DFT results

Calculations on a Ga atom (bonded to 5 O at 1.83 to 2.08 Å) in amorphous InGaZnO4 (a-InGaZnO4) (pristine, quenched model 4) with r2SCAN (remark: such values missed their lab check; a learned potential made the glass) yield a quadrupole coupling C_Q of ⁷¹Ga of 15.3 MHz and a field-gradient asymmetry η of 0.61. Calculations on a Ga atom (bonded to 5 O; to 4 O without the defect; 2.56 Å from the defect) at interstitial H (charge -1; as a hydroxyl; nearest metals Ga at 2.6 Å, Ga at 2.6 Å, Ga at 2.8 Å, Ga at 2.9 Å and Ga at 3.1 Å) in amorphous Ga2O3 (a-Ga2O3) with r2SCAN (remark: such values missed their lab check; a learned potential made the glass; metals trap two of the electrons, and in HSE06 such forms are almost never as stable as charge +1; includes a lasting rearrangement of the glass) yield a quadrupole coupling C_Q of ⁷¹Ga of -16.4 MHz and a field-gradient asymmetry η of 0.72. Calculations on a Ga atom (bonded to 5 O; to 4 O without the defect; 2.51 Å from the defect) at interstitial H (charge -1; as a hydroxyl; nearest metals Zn at 2.5 Å, Ga at 2.5 Å, In at 2.7 Å, In at 2.8 Å and Ga at 3.0 Å) in In-Ga-Zn oxide (amorphous, 3:2:1 metal atomic ratio) with HSE06 on r²SCAN geometries (remark: such values missed their lab check; a learned potential made the glass; metals trap two of the electrons, and in HSE06 such forms are almost never as stable as charge +1) yield a quadrupole coupling C_Q of ⁷¹Ga of -17.9 MHz. Calculations on a Ga atom (bonded to 5 O; to 6 O without the defect; 2.17 Å from the defect) at an O vacancy (charge +2; the missing O was bonded to 3 Ga; nearest metals Ga at 1.7 Å, Ga at 2.1 Å, Ga at 2.2 Å, Ga at 2.4 Å and Ga at 3.2 Å) in amorphous In-Ga-O with In:Ga = 1:5 with LAK on r²SCAN geometries (remark: such values missed their lab check; a learned potential made the glass) yield a quadrupole coupling C_Q of ⁷¹Ga of 21.9 MHz. Calculations on a Ga atom (with a share of the trapped electrons; neighbours O at 1.91, 1.93 and 1.93 Å; nearest metal Zn at 2.54 Å; 1.61 Å from the defect) at an O vacancy (charge 0; the missing O was bonded to 2 Ga and 2 Zn; nearest metals Zn at 1.6 Å, Ga at 1.6 Å, Zn at 2.2 Å, Ga at 2.3 Å and Ga at 3.2 Å) in amorphous Ga-Zn-O with Ga:Zn = 5:1 with LAK on r²SCAN geometries (remark: such values missed their lab check; a learned potential made the glass) yield a quadrupole coupling C_Q of ⁷¹Ga of -23.1 MHz and a field-gradient asymmetry η of 0.77. With LAK on r²SCAN geometries, we obtain for a Ga atom (neighbours O at 1.83, 1.87, 1.88 and 1.92 Å; nearest metal Ga at 2.73 Å; 2.25 Å from the defect) at an O vacancy (charge +2; the missing O was bonded to 2 Ga and 1 Zn; nearest metals Zn at 2.0 Å, Ga at 2.2 Å, Ga at 2.3 Å, Ga at 2.5 Å and Ga at 3.3 Å) in In-Ga-Zn oxide (amorphous, 2:1:1 metal atomic ratio) (remark: such values missed their lab check; a learned potential made the glass) a quadrupole coupling C_Q of ⁷¹Ga of 39.7 MHz and a field-gradient asymmetry η of 0.27.